Calculated properties

(0 0 1)-oriented Ca2Hg5In surface (Amm2) by r²SCAN → ΔE_ads of undissociated CO2 at the r²SCAN level -0.67 eV